Computed values

At the r²SCAN level, YNiO3 (Pnma) shows an average volume per atom of 10 Å3/atom.